Calculated properties

* pristine Cu(100), ordered monolayer of the phosphonic acid C8H19O3P (R-PO(OH)2 → RPO3* + H2, R = octyl): optB88-vdW on rev-vdW-DF2 geometries (remark: not checked against measurements; a small difference, which magnifies errors) ΔE per added molecule (3.94 → 4.51 molecules/nm², ΔE < 0 favorable) 0.0 eV, ΔE per added molecule (4.51 → 5.26 molecules/nm², ΔE < 0 favorable) 2.5 eV
* Hf0.5Zr0.5O2 (polar orthorhombic, Pca2_1) co-doped with Y on 3.12% and Sc on 3.12% of cation sites, with charge-compensating vacancies on 1.56% of the O sublattice, cell and ions relaxed to zero stress, single Hf15Zr15YScO63 SQS cell, single-domain state, 1 along the long axis, 3 along P measured from the fluorite phase: HSE06 (remark: not checked against measurements) piezoelectric tensor element e33 -1.16 C/m2, piezoelectric tensor element e31 -1.62 C/m2, piezoelectric tensor element e32 -1.39 C/m2, piezoelectric tensor element e15 -0.26 C/m2, piezoelectric tensor element e24 0.58 C/m2
* bare Mo(110), Si atom (bonded to 4 Cl) of intact adsorbed SiCl4, coverage 0.89 per nm²: PBEsol ΔSCF on r2SCAN+rVV10 geometries (remark: not checked against measurements; at best metastable, as a reacted form is lower) Si 2p3/2 CLS relative to Si coordinated to 4 Cl in an isolated SiCl4 molecule, with the pre-adsorption surface work function added -2.26 eV
* Co–Mo pair (neutral atoms, isolated), lowest state found, E(AB) − E(A) − E(B): scalar-relativistic ωB97M-V (remark: not checked against measurements) pair potential V(r) at r = 0.25 Å 11467.7 eV, pair potential V(r) at r = 0.3 Å 7393.6 eV, pair potential V(r) at r = 0.35 Å 4945.9 eV, pair potential V(r) at r = 0.4 Å 3445.4 eV, pair potential V(r) at r = 0.45 Å 2455.8 eV, pair potential V(r) at r = 0.5 Å 1794.2 eV